Simulation summary

Compound  Symmetry  Theory  Result
C15H13Cl2NOS  P-1  r²SCAN+rVV10  field gradient Vzz (O) -16.4 ×10²¹ V/m²; field gradient's asymmetry (O) 0.02; quadrupole coupling size (O) 10.1 MHz; highest NQR line (O) 3.04 MHz; field gradient Vzz (N) -10.0 ×10²¹ V/m²; field gradient's asymmetry (N) 0.05
BaMg30FeO32  P4/mmm  r²SCAN+U  field gradient Vzz (Ba) 1.36 ×10²¹ V/m²; field gradient's asymmetry (Ba) 0.00; quadrupole coupling size (Ba) 7.73 MHz; highest NQR line (Ba) 3.87 MHz; field gradient Vzz (Fe) 4.71 ×10²¹ V/m²; field gradient's asymmetry (Fe) 0.00
La4InGa2  R-3m  DFT-r2SCAN  field gradient Vzz (In) -4.66 ×10²¹ V/m²; field gradient's asymmetry (In) 0.00; quadrupole coupling size (In) 87.0 MHz; highest NQR line (In) 14.5 MHz; field gradient Vzz (Ga) 0.94 ×10²¹ V/m²; field gradient's asymmetry (Ga) 0.00
PI3  P63  r²SCAN+rVV10  field gradient Vzz (P) -6.51 ×10²¹ V/m²; field gradient's asymmetry (P) 0.00; field gradient Vzz (I) 89.8 ×10²¹ V/m²; field gradient's asymmetry (I) 0.09; quadrupole coupling size (I) 1494 MHz; highest NQR line (I) 447 MHz